Computed values

GaInSSe (100) surface in P2/m, #10, 14.2 Å thick film by HSE06 (remark: doubtful) → electron work function 5.46 eV
HfS6TaZr, Br substituting for S (BrS) (next to 1 Hf and 2 Zr) in a sheet, substitution level 1/18 by LDA (remark: doubtful: the cells may differ in a second way, such as a distortion that only some of them made, so their differences needn't come from the stated change) → electron work function 5.37 eV
LaRhNiSnAs in P4/nmm, (100) surface, 12.8 Å film by r2SCAN → electron work function 3.89 eV
Heusler GaNbNi2 (110) surface, 4.2 Å thick film by PBEsol → electron work function 4.67 eV
SeTeZr in P2_1/m, #11, free-standing 2D crystal, 2-layer stack by optB86b-vdW → electron work function 5.16 eV
Ag2BPd6 (111) surface in Fm-3m, #225, 18.5 Å thick film by HSE12s → electron work function 4.79 eV
Ca2RuZn6 (0001) surface in P-3m1, #164, 11.6 Å thick film by LDA → electron work function 3.46 eV
LaMg2Pt2 (100) surface in I4/mmm, #139, 4.1 Å thick film by LDA → electron work function 3.64 eV
GeIrTi (001) surface in Pnma, #62, 7.3 Å thick film by HSE06 → electron work function 4.19 eV
TaRh in P4/mmm, (101) surface, 9.1 Å film by r2SCAN (remark: doubtful: the cells may differ in a second way, such as a distortion that only some of them made, so their differences needn't come from the stated change) → electron work function 4.67 eV
AuInPd3 (100) surface in Cmcm, #63, 9.2 Å thick film by GAM → electron work function 4.59 eV
Ga2LaMgNi2 (11-20) surface in P-3m1, #164, 6.3 Å thick film by LDA → electron work function 4.09 eV
CuPt2 (0001) surface in P6_3/mmc, #194, 19.7 Å thick film by r2SCAN → electron work function 5.73 eV
Co2NiAl5 in I4mm, (100) surface, 7.9 Å film by HSE06 → electron work function 4.61 eV
AlCoIrTi (110) surface in P4mm, #99, 4.3 Å thick film by SG4 → electron work function 4.62 eV
CNb2SSe in P3m1, #156, free-standing 2D crystal, 3-layer stack by HSE06+D3(BJ) (remark: doubtful) → electron work function 5.09 eV